At the r²SCAN+U level, NiKAsO4 in R-3, rhombohedral shows an electron occupation of the 4p subshell per arsenic atom of 1.2, a normalized first moment of the occupied As 4p projected density of states about the VBM of -4.79 eV, an electron occupation of the 2p subshell per oxygen atom of 5.1 and a normalized first moment of the occupied O 2p projected density of states about the VBM of -2.57 eV.
At the r2SCAN level, AlCu4Ca2Si3 in P-4m2, tetragonal shows an electron occupation of the 3d subshell per copper atom of 9.7, an occupied Cu 3d band center relative to the Fermi level of -3.70 eV, an electron occupation of the 3p subshell per aluminum atom of 2.5, an occupied Al 3p band center relative to the Fermi level of -3.45 eV, an electron occupation of the 3p subshell per silicon atom of 3.5 and an occupied Si 3p band center relative to the Fermi level of -3.00 eV.
According to r2SCAN, Ga2PtPd6 in Fmmm, orthorhombic has an electron occupation of the 4p subshell per gallium atom of 2.0 and an occupied Ga 4p band center relative to the Fermi level of -4.19 eV.
According to r2SCAN, CuMn3Ti4 in Pmmm, orthorhombic has an electron occupation of the 3d subshell per titanium atom of 3.0, an occupied Ti 3d band center relative to the Fermi level of -1.68 eV, an electron occupation of the 3d subshell per manganese atom of 5.8, an occupied Mn 3d band center relative to the Fermi level of -2.17 eV, an electron occupation of the 3d subshell per copper atom of 9.6 and an occupied Cu 3d band center relative to the Fermi level of -3.57 eV.
At the r²SCAN+U level, CoTl2GeO6 in R3, rhombohedral shows an electron occupation of the 4s subshell per germanium atom of 0.6, a normalized first moment of the occupied Ge 4s projected density of states about the VBM of -7.89 eV, an electron occupation of the 4p subshell per germanium atom of 0.9, a normalized first moment of the occupied Ge 4p projected density of states about the VBM of -4.96 eV, an electron occupation of the 2p subshell per oxygen atom of 5.0 and a normalized first moment of the occupied O 2p projected density of states about the VBM of -2.98 eV.
According to r²SCAN+rVV10, InBaGeF in P4/nmm, tetragonal has an electron occupation of the 5p subshell per barium atom of 5.9, an occupied Ba 5p band center relative to the Fermi level of -13.62 eV, an electron occupation of the 5s subshell per indium atom of 1.0, an occupied In 5s band center relative to the Fermi level of -6.00 eV, an electron occupation of the 5p subshell per indium atom of 1.9 and an occupied In 5p band center relative to the Fermi level of -4.19 eV.
At the r²SCAN+rVV10 level, C4H4N4Cl2 in P21/c, monoclinic shows an electron occupation of the 3p subshell per chlorine atom of 5.0 and a normalized first moment of the occupied Cl 3p projected density of states about the VBM of -4.32 eV.
According to r2SCAN, TlCu2NbS4 in Ama2 has an electron occupation of the 3p subshell per sulfur atom of 4.6 and a normalized first moment of the occupied S 3p projected density of states about the VBM of -3.11 eV.